[r2SCAN+rVV10] Ti-doped wurtzite ZnO with Ti on 4.17% of cation sites and charge-compensating vacancies on 4.17% of cation sites, stress-free, one quasi-random Zn44Ti2O48 cell: theoretical density = 5.520 g cm⁻³, effective polar-mode frequency perpendicular to the c-axis = 399 cm^-1, effective frequency of polar phonons polarised along c = 357 cm^-1
[r2SCAN+rVV10] wurtzite-structure GaN with 8.33% of its cation sites occupied by Lu, (0001) film at +2% biaxial strain, one quasi-random Ga44Lu4N48 cell: theoretical density = 6.395 g cm⁻³, effective polar-mode frequency perpendicular to the c-axis = 515 cm^-1, effective frequency of polar phonons polarised along c = 486 cm^-1
[rev-vdW-DF2] solid Sb2Cl10 (SMILES [Cl][Sb-]1([Cl])([Cl])([Cl])[Cl+][Sb-]([Cl])([Cl])([Cl])([Cl])[Cl+]1), molecular crystal, space group P21/c, 4 formula units per primitive cell: crystal density = 3.030 g cm⁻³, lattice parameter (unique axis) = 11.818 angstrom, lowest optic mode frequency at the Brillouin-zone centre = 19 cm^-1
[DFT (PBEsol)] Al3Ti (I4/mmm), randomly placed Ti vacancies, D022 structure, 3.1 per 100 lattice sites, or 12% of the Ti sites: calculated density = 3.29 g cm⁻³, relative volume difference from the pristine crystal with the same number of sites (uncertain by 0.5 percentage points or more) = -0.4 %
[r2SCAN+rVV10] wurtzite-structure Al₀.₆₇Sc₀.₃₃N with 16.7% of its cation sites occupied by B, (0001) film at +3% biaxial strain, one quasi-random Al24Sc16B8N48 cell: theoretical density = 3.300 g cm⁻³, effective polar-mode frequency perpendicular to the c-axis = 562 cm^-1, effective frequency of polar phonons polarised along c = 411 cm^-1
[r2SCAN+rVV10] wurtzite-structure AlN with 50% of its cation sites occupied by Er, stress-free, one quasi-random Al24Er24N48 cell: theoretical density = 6.841 g cm⁻³, effective polar-mode frequency perpendicular to the c-axis = 507 cm^-1, effective frequency of polar phonons polarised along c = 406 cm^-1
[DFT (PBEsol)] titanium monosilicide (Pnma), anti-site disordering, long-range order parameter 0.75, where 1 is ordered and 0 random (remark: the lattice partly rebuilt itself on relaxing; a cell changed shape, which a film might not allow): calculated density = 4.22 g cm⁻³, relative volume difference from the pristine crystal with the same number of sites (uncertain by 0.5 percentage points or more) = 3.0 %
[r2SCAN+rVV10] wurtzite-structure GaN with 4.17% of its cation sites occupied by B, stress-free, one quasi-random Ga46B2N48 cell: theoretical density = 6.116 g cm⁻³, effective polar-mode frequency perpendicular to the c-axis = 562 cm^-1, effective frequency of polar phonons polarised along c = 541 cm^-1
[rev-vdW-DF2] solid Co(C8H12)(C9H7) (C8H12 has SMILES CC1=C(C)C(C)=C1C, C9H7 has SMILES c1cc[c-]2cccc2c1), molecular crystal, space group P21, 2 formula units per primitive cell: crystal density = 1.405 g cm⁻³, lattice parameter (unique axis) = 7.822 angstrom, lowest optic mode frequency at the Brillouin-zone centre = 36 cm^-1
[r2SCAN+rVV10] monoclinic (P21/c) HfO₂ with Ta on 3.12% of cation sites and N on 1.56% of anion sites, stress-free, one quasi-random Hf31TaO63N cell: theoretical density = 10.220 g cm⁻³, effective polar phonon frequency = 347 cm^-1
[rev-vdW-DF2] solid C8H28N8Si (SMILES CN(C)N[Si](NN(C)C)(NN(C)C)NN(C)C), molecular crystal, space group P2/c, 4 formula units per primitive cell: crystal density = 1.146 g cm⁻³, lattice parameter (unique axis) = 4.945 angstrom
[DFT (PBEsol)] CuAl2 (I4/mcm), randomly placed interstitial O atoms, 6.2 per 100 lattice sites: calculated density = 4.50 g cm⁻³, relative volume difference from the pristine crystal with the same number of sites (uncertain by 0.5 percentage points or more) = 2.4 %
[rev-vdW-DF2] solid W(C16H20)(Me)2 (C16H20 has SMILES CC(C)(c1ccc[cH-]1)C(C)(C)c1ccc[cH-]1), molecular crystal, space group P21/c, 4 formula units per primitive cell: crystal density = 1.905 g cm⁻³, lattice parameter (unique axis) = 13.089 angstrom
[DFT (PBEsol)] dimolybdenum nitride (I4₁/amd), randomly distributed substitutional H on N sites, 6.2 per 100 lattice sites, or 19% of the N sites (remark: the perfect host distorts too; even the perfect host changes shape in PBEsol, so it may not keep this structure): calculated density = 9.69 g cm⁻³, relative volume difference from the pristine crystal with the same number of sites (uncertain by 0.5 percentage points or more) = -2.3 %
[rev-vdW-DF2] solid Zn(C9H16NO2)2 (C9H16NO2 has SMILES COCCCN=C(C)C=C(C)[O-]), molecular crystal, space group P2/c, 2 formula units per primitive cell: crystal density = 1.430 g cm⁻³, lattice parameter (unique axis) = 5.378 angstrom, lowest optic mode frequency at the Brillouin-zone centre = 28 cm^-1
[r2SCAN+rVV10] Pca2₁ ZrO₂ with 12.5% La on cation sites, compensated by vacancies on 3.12% of O sites, (111) film at 0% biaxial strain, one quasi-random Zr28La4O62 cell (remark: the polar phase is strongly distorted): theoretical density = 6.038 g cm⁻³, effective polar phonon frequency = 263 cm^-1
[r2SCAN+rVV10] polar orthorhombic (Pca21) ZrO2 with Ce on 6.25% of the cation sites, (001) film at +3% biaxial strain, one quasi-random Zr30Ce2O64 cell: theoretical density = 5.846 g cm⁻³, effective polar phonon frequency = 267 cm^-1
[r2SCAN+rVV10] wurtzite-structure GaN with 8.33% of its cation sites occupied by B, (0001) film at -3% biaxial strain, one quasi-random Ga44B4N48 cell: theoretical density = 6.362 g cm⁻³, effective polar-mode frequency perpendicular to the c-axis = 616 cm^-1, effective frequency of polar phonons polarised along c = 559 cm^-1
[r2SCAN+rVV10] Pca2₁ HfO₂ with 6.25% Er on cation sites, compensated by vacancies on 1.56% of O sites, (001) film at -2% biaxial strain, one quasi-random Hf30Er2O63 cell: theoretical density = 10.673 g cm⁻³, effective polar phonon frequency = 323 cm^-1
[r2SCAN+rVV10] charge-compensated Bi-doped tetragonal ZrO₂ (P42/nmc) with Bi on 6.25% of cation sites and vacancies on 1.56% of O sites, stress-free, one quasi-random Zr30Bi2O63 cell: theoretical density = 6.344 g cm⁻³, effective polar phonon frequency = 212 cm^-1
[r2SCAN+rVV10] polar orthorhombic (Pca21) HfO2 with Ti on 3.12% of the cation sites, stress-free, one quasi-random Hf31TiO64 cell: theoretical density = 10.400 g cm⁻³, effective polar phonon frequency = 306 cm^-1
[rev-vdW-DF2] solid Co(tmeda)(hfac)2, molecular crystal, space group P21/c, 4 formula units per primitive cell: crystal density = 1.799 g cm⁻³, lattice parameter (unique axis) = 10.277 angstrom
[r2SCAN+rVV10] P21/c HfO₂ with 6.25% of the cations replaced by Y, charge-balanced by O vacancies at 1.56% site concentration, clamped to the polar phase's (001) plane at -1% biaxial strain, in its own lowest orientation, one quasi-random Hf30Y2O63 cell: theoretical density = 9.993 g cm⁻³, effective polar phonon frequency = 352 cm^-1
[r2SCAN+rVV10] orthorhombic ZrO₂ (Pca21, No. 29) with 6.25% of its cations replaced by Sr, one (001) cation plane being filled before the adjacent one is started, and 3.12% of its O sites left vacant to balance the charge, stress-free, Zr30Sr2O62 cell: theoretical density = 5.885 g cm⁻³, effective polar phonon frequency = 281 cm^-1